Simulation summary

a-HfO2 with a surface OH coverage of 6.7 per nm², reaction O-H* + HfCp(NMe2)3 → O-Hf(C5H5)(NMe2)2* + HNMe2 (HfCp(NMe2)3 = (cyclopentadienyl)tris(dimethylamido)hafnium) at a full inhibitor layer of 3-hexyne (bound by hexyne + H* → C6H11*; 2.5 per nm²), surface cell area 1.19 nm², p = 10 Pa
functional: transition-state theory on rev-vdW-DF2//r²SCAN+rVV10
remark: not checked against measurements; a surface atom is drawn up, over an unknown barrier; an unconfirmed saddle; one patch of a glass that a learned potential made; with estimated vibrations
log10 of the net turnover frequency in s⁻¹ at 150 °C, neglecting competing reactions: -25.8
log10 of the net turnover frequency in s⁻¹ at 250 °C, neglecting competing reactions: -22.2
log10 of the net turnover frequency in s⁻¹ at 350 °C, neglecting competing reactions: -19.8

reaction Al(C2H5)3(g) + Rh(CH2CHCH2)(CO)2(g) → RhAl(s) + CH3CHCH2(g) + 3 C2H4(g) + 2 CO(g) + H2(g)
functional: r²SCAN+rVV10//rev-vdW-DF2
remark: this method missed its lab check, putting depositions too far uphill
electronic reaction energy ΔE_r: 1.35 eV
reaction free energy at 200 °C with each gas at 1 bar: -2.22 eV
reaction free energy at 300 °C with each gas at 1 bar: -2.88 eV
reaction free energy at 400 °C with each gas at 1 bar: -3.52 eV

diamond cubic Si (Fd-3m), Au on Si's site next to B on Si's site, charge 0, spin 1, about C1 symmetry, nucleus: Au with 1 B at 2.27 Å and 3 Si at 2.47 to 2.49 Å, part of the defect, 2.27 Å from the atom with the most spin
functional: HSE06
remark: transition-metal guests' couplings missed their lab check; the ground state is unsure; the orbital term is left out, and may be large
principal component of the ¹⁹⁷Au HFC tensor with the smallest absolute value: -8.23 MHz
A(¹⁹⁷Au) principal value (second largest in magnitude): 16.6 MHz
A(¹⁹⁷Au) principal value (largest in magnitude): 20.6 MHz
core-polarization part of the isotropic ¹⁹⁷Au hyperfine coupling: -2.90 MHz

the gas-phase reaction SnMe3(acac) → SnMe3 + acac, acac: acetylacetonato
functional: CCSD(T)//PBE0-D3(BJ)
remark: not checked against measurements
ΔH_diss(298 K) of the bond: 318.6 kJ mol⁻¹

AlClF2 on Al-terminated Al3Ta(110)
functional: optB88-vdW//rev-vdW-DF2
remark: the same calculation in rev-vdW-DF2 missed its lab check on binding energies
Gibbs adsorption energy within the harmonic approximation at 200 °C and 10 Pa: -1.13 eV
Gibbs adsorption energy within the harmonic approximation at 300 °C and 10 Pa: -0.87 eV
Gibbs adsorption energy within the harmonic approximation at 400 °C and 10 Pa: -0.61 eV

the reaction PH3* → PH2* + H* on Si-terminated IrSi(011) (axes b < a < c)
functional: RPBE//rev-vdW-DF2
remark: the saddle has no imaginary mode on a rigid slab
activation energy (E_a) relative to the adsorbed reactant state: 0.31 eV
transition-state energy relative to the gas-phase reactant: -0.35 eV

a-InGaZnO (In:Ga:Zn = 5:1:3), undefected host, quenched structure no. 4
functional: HSE06 ΔSCF on r²SCAN geometries
remark: such values missed their lab check; a learned potential made the glass
shift in the average binding-energy separation (O 1s minus In 3d) with respect to crystalline In2O3: 0.06 eV
average O 1s − Ga 2p core-level binding energy difference minus that of crystalline β-Ga2O3: -0.40 eV
shift in the average binding-energy separation (O 1s minus Zn 2p) with respect to crystalline ZnO: -0.50 eV

reaction of SiH3N(CH3)2 with HCl to form SiH3Cl and HN(CH3)2 in the gas phase
functional: ωB97X-D3(BJ)
change in entropy from reactants to products at 298 K and 1 bar: 8.3 J/(mol K)
ZPE correction to ΔH_rxn: 12.2 kJ mol⁻¹

reactant complex of the gas-phase protolysis MoOCl4 + (CH3)3CNH2 → MoO((CH3)3CNH)Cl3 + HCl, singlet state
functional: PW6B95-D3(BJ)//ωB97X-D3(BJ)
remark: not checked against measurements
relative enthalpy at 298 K (vs. separated reactants): -90.7 kJ mol⁻¹

Mn at the Σ3(111)[1-10] coherent twin boundary in fcc Rh, dopant on Rh site, 5.33 dopant atoms/nm²
functional: PBEsol
manganese solute magnetic moment: 2.84 Bohr magnetons

loss of one I atom from adsorbed SiFI3 to the surface, forming SiFI2* and I*, on Si-terminated TaSi2(10-12)
functional: harmonic transition-state theory on optB88-vdW//rev-vdW-DF2
remark: the same calculation in rev-vdW-DF2 missed its lab check on barriers
log₁₀ of the forward rate constant k_f (s⁻¹) at 200 °C: 10.9
log₁₀ of the forward rate constant k_f (s⁻¹) at 300 °C: 11.2
log₁₀ of the forward rate constant k_f (s⁻¹) at 400 °C: 11.4
log10 of the fraction of gas-phase collisions with the surface that lead to reaction at 300 °C: -0.2

bare Cu(111) surface, Ga atom (bonded to C, and to 3 Cu of the surface) of intact adsorbed GaMe, surface coverage 1.14 nm⁻²
functional: r²SCAN ΔSCF on r²SCAN+rVV10 geometries
remark: its lab check passed, but had no case like this; its calibration, in a metal, may not carry over
gallium 2p3/2 electron binding energy below the Fermi level after calibration against a single experimental peak: 1116.54 eV